First-principles data

We ran DFT-HSE06 on the (11-20) surface plane of trigonal Li6NCl3 (P-3m1) (7.2 Å film) and found that its calculated band gap is 2.64 eV. We ran DFT-HSE06 on the (1 0 0) surface plane of orthorhombic intermetallic MgPdGa (Pnma) (5.8 Å film) (remark: doubtful: it includes the strain energy of another functional's geometry) and found that its surface energy is 1.08 J/m². When the (10-10) surface plane of hexagonal intermetallic FeCo5 (P-62m) (11.1 Å film) is calculated with DFT-HSE06 (remark: doubtful: the cells may be in different spin or electronic states, so their differences needn't come from the stated change), the work function is 4.46 eV. When orthorhombic cesium copper bromide Cs4CuBr3 (Cmmm) is calculated with DFT-PBEsol, the electron effective mass is 0.60 electron masses. We ran r2SCAN+rVV10 on a substitutional W impurity at the Nb site in cubic intermetallic NbCo4Ni (F-43m) (1 in 4) and found that its density of states within about 0.4 eV of the Fermi level is 1.036 states/eV per atom, its spin polarisation near the Fermi level is -55.87 %, its net spin moment of the cell is 24.5 μB and its largest spin moment on one atom is 1.771 μB. We ran r2SCAN+SOC on the (1 1 0) surface plane of L21 MnCu2Al (4.1 Å film) and found that its magnetic moment is 1.11 μB per atom. When Sc3Pt2Al (Immm) is calculated with DFT-HSE06, the density of states within about 0.2 eV of the Fermi level is 0.497 states/eV per atom. When the (001) surface of Ru4Ni (Immm) (13.1 Å film) is calculated with DFT-PBEsol, the surface energy is 3.08 J/m². We ran rev-vdW-DF2 on Sn4Ge4Se5Te3 (Pm) (remark: doubtful) and found that its electron effective mass is 0.20 electron masses. When the (1 0 0) surface plane of tetragonal rhodium nickel germanide Rh4Ni3Ge (I4/mmm) (5.7 Å film) is calculated with DFT-r2SCAN (remark: doubtful), the work function is 4.89 eV. When the (010) surface of La3Al4Ge2 (C2/m) (6.5 Å film) is calculated with DFT-HSE06, the calculated band gap is 0.00 eV. We ran PET-MAD-S 1.6 (machine-learned potential) on rhombohedral intermetallic FrK2Ag3Bi2 (R-3m) and found that its shear modulus (Hill average) is 10.40 GPa, its Young's modulus (Hill average) is 26.22 GPa, its elastic constant C11 is 30.12 GPa, its elastic constant C12 is 12.13 GPa, its elastic constant C13 is 12.55 GPa and its elastic constant C33 is 29.87 GPa.